HSE06 predicts that a Pb-for-Lu substitution in fergusonite lutetium orthoniobate (1 in every 4 substituted) has a substitution energy E_sub of 8.61 eV. r2SCAN+D3(BJ) predicts that a Cl-for-S substitution (site 2 of 3) in S3 Se1 W2 in P1 (1 in every 18 substituted) has a substitution energy E_sub of 1.65 eV.